K₃Os(SO₂)(CN)₄·H₂O (001) surface (space group P-1, No. 2), top layer 2 K, then 2 N, from the bulk band edges; r2SCAN+rVV10; E_vac − E_VBM 4.69 eV
C₂₀H₁₄O₂ (space group P-1, No. 2), F-on-O substitution (FO); r2SCAN+rVV10 with HSE06 band edges (remark: further charges may be stable); E_ZPL (electron capture, initial charge +1) 2.22 eV; structural relaxation energy after a defect of charge +1 captures an electron 0.20 eV; average phonon energy for electron capture in charge state +1 88 meV; classical barrier for electron capture by multiphonon emission at a center of charge +1 5.16 eV; emission maximum assuming radiative electron capture by a center of charge +1 2.02 eV; emission FWHM at room temperature for electron capture in charge state +1 0.32 eV
Rb₂Mg₅As₄ (space group Cmcm, No. 63), vanadium-on-Mg substitution, site 8f at 0 0.36 0.61; r2SCAN+rVV10 with HSE06 band edges; double donor level (1+/2+) above E_v 0.31 eV; double donor level (1+/2+) below E_c 1.79 eV; donor level (0/1+) above E_v 0.76 eV; donor level (0/1+) below E_c 1.35 eV; acceptor level (1−/0) above E_v 1.98 eV; acceptor level (1−/0) below E_c 0.13 eV
Be2Si2As3P (space group C2), C on As's site, site 4c at 0.25 0.26 0.77; DD-RSH-CAM; acceptor level (1−/0) above E_v 0.05 eV; acceptor level (1−/0) below E_c 1.60 eV
MgNb₂O₆ (100) surface (space group P4₂/mnm, No. 136), top layer 3 O, then MgNb₂; r²SCAN; mean of the two principal surface stresses (tension positive) -0.2 N/m
orthorhombic Zr₂WO₄(PO₄)₂ (100) surface, top layer O, then O, O and P; r²SCAN; E − E_VBM of occupied surface states 1.05 eV; mean of the two principal surface stresses (tension positive) 1.3 N/m
wurtzite GaN, C–vacancy defect pair (CGa–VN); r²SCAN (remark: C_Ga–v_N can rearrange into a lower defect; at or just beyond a band edge in HSE06); acceptor level (1−/0) above E_v 2.52 eV
Cu₂CdGeS₄ (110) surface (space group I-42m, No. 121), top layer a half-occupied layer of Cu, then S, from the bulk band edges; HSE; E_vac − E_VBM 6.16 eV
MnCoAl₁₂ (100) surface (space group Amm2, No. 38), top layer CoAl₂, then Al and, on the other side, top layer Al, then 2 Al; r²SCAN; mean specific surface energy 1.39 J/m2; average tensile surface stress (τ_11 + τ_22)/2 1.5 N/m
La₃CuGeSe₇ (space group P6₃, No. 173), Sb-on-Ge substitution (SbGe); r2SCAN+rVV10 with HSE06 band edges; 300 K emission peak width (FWHM) for capture of a VBM hole by the 0 charge state 0.30 eV
Cd₄TeSeS₂ (space group I-42m, No. 121), missing Te atom (VTe); r2SCAN+rVV10 with HSE06 band edges (remark: further charges may be stable); transition level (0/2+) above E_v 0.89 eV; transition level (0/2+) below E_c 0.70 eV
InPS₄ (space group I-4, No. 82), H in an interstitial position (Hᵢ); r2SCAN with HSE06 band edges; 300 K emission peak width (FWHM) for capture of a VBM hole by the -1 charge state 0.50 eV
La2NiScO6 (space group P21/c), (010) surface, ending in O over O and La2NiScO2; r2SCAN+U; mean of the two principal surface stresses (tension positive) 2.6 N/m
BiCoSe (space group P2₁3, No. 198), missing Co atom (VCo), in the growth that favours it most; r2SCAN with HSE06 band edges (remark: further charges may be stable); ΔE_f(q = +3) with the Fermi energy at the VBM 1.01 eV; ΔE_f(q = +2) with the Fermi energy at the VBM 0.75 eV; ΔE_f(q = +1) with the Fermi energy at the VBM 0.65 eV; ΔE_f(q = 0) with the Fermi energy at the VBM 1.06 eV; ΔE_f(q = -1) with the Fermi energy at the VBM 1.46 eV; ΔE_f(q = -2) with the Fermi energy at the VBM 2.44 eV
CuAlTeS (space group Cc, No. 9), missing Cu atom (VCu), in the growth that favours it most; r2SCAN with HSE06 band edges; E_form (E_F at midgap) -0.32 eV
FeSbTe (space group P21/c), (001) surface, ending in SbTe over 2 Fe; r²SCAN; surface formation energy 0.52 J/m2
KNaMoO2F4 (space group P4/nmm), (111) surface, ending in O over MoF3; r²SCAN; surface formation energy 0.10 J/m2
SrCu₂Ga₅ (103) surface (space group Immm, No. 71), top layer Cu, then 2 Ga; r²SCAN; workfunction 3.92 eV
hexagonal La₂O₃ (space group P-3m1, No. 164), Hf–Si defect pair (HfLa–SiLa); r²SCAN; metastable triple donor level (2+/3+) above E_v -0.31 eV
Na₃Tm₂InSe₆ (space group C2/m, No. 12), Mg-on-In substitution (MgIn), in the growth that favours it most; r2SCAN+rVV10 with HSE06 band edges (remark: further charges may be stable); ΔE_f(q = +1) with the Fermi energy at the VBM 0.69 eV; ΔE_f(q = 0) with the Fermi energy at the VBM 0.49 eV; ΔE_f(q = -1) with the Fermi energy at the VBM 0.79 eV
zinc-blende ZnTe, vanadium interstitial migration, charge state 0, unpaired electrons: 3; r²SCAN (remark: The search reached its limit of time before it had tried every likely hop, so a lower path is likelier than usual; In r2SCAN, at the highest saddle, a mostly filled level lies 0.31 eV above the host's conduction edge, so with that method's gap the defect may not hold this charge there; If the spin changes on the way, to 5 unpaired electrons, the barrier in r2SCAN could be as low as 0.73 eV; If the spin changes on the way, to 5 unpaired electrons, the barrier in HSE06 could be as low as 0.82 eV; this method missed its lab check); energy barrier for migration in three dimensions 0.88 eV
α-SrCN2 (space group Pnma), Ba on Sr's site, in the growth that favours it most; r2SCAN with HSE06 band edges; E_form (E_F at midgap) 0.24 eV
SrWO₄ (space group P4/nbm, No. 125), self-trapped electron; r²SCAN; polaron binding energy 0.61 eV; energy level below the conduction band minimum 1.66 eV; lattice deformation energy 1.05 eV; hopping energy barrier E_hop 0.35 eV
Hf₀.₁₂₈W₀.₈₇₂S₂ (space group R3m, No. 160), random alloy; r2SCAN+rVV10 (remark: The semilocal gap was 0.10 eV narrower at other k-points than at the end members' valleys, so the gap is too wide by about that); mean W–S NN distance 2.41 Å; mean Hf–S NN distance 2.51 Å
xenotime-type LuAsO₄ (101) surface, top layer Lu, then 2 O; r²SCAN; E − E_VBM of occupied surface states 0.45 eV; mean of the two principal surface stresses (tension positive) 0.3 N/m
InAsSe₃ (space group C2/m, No. 12), native Se interstitial (Seᵢ), in the growth that favours it most; r2SCAN+rVV10 with HSE06 band edges (remark: further charges may be stable); ΔE_f(q = 0) with the Fermi energy at the VBM -0.03 eV; ΔE_f(q = -2) with the Fermi energy at the VBM 1.46 eV
ZrTeSe₄ (space group P2/m, No. 10); r2SCAN+rVV10; E_vac − E_CBM (monolayer) 4.72 eV; overall nucleus-to-nucleus thickness of the 2D sheet 3.19 Å; monolayer strain on release from the crystal 0.0 %; layer-to-layer distance in the crystal 6.15 Å; min. interlayer contact length 3.72 Å
Ba₂CaC₆O₆N₆ (space group R-3, No. 148), La-on-Ca substitution (LaCa); HSE (remark: further charges may be stable); transition level (1−/1+) above E_v 5.07 eV; transition level (1−/1+) below E_c 0.96 eV; transition level (3−/1−) above E_v 5.80 eV; transition level (3−/1−) below E_c 0.23 eV
gamma-MoNi₃ (001) surface, top layer 2 Ni, then MoNi; r²SCAN; surface formation energy 2.39 J/m2
Mn₃.₇₅Sc₁.₂₅Ge₃ (space group P6₃/mcm, No. 193), random alloy; r²SCAN; mean atomic volume 16.1 Å^3/atom
monoclinic HfO₂, Sn interstitial migration, charge state 0; HSE (remark: this method missed its lab check); [1 0 1] migration barrier 2.12 eV
Bi₂NiGaO₆ (space group R3, No. 146); r²SCAN; size of the spin moment per nickel atom with spin-orbit interaction included 1.65 μB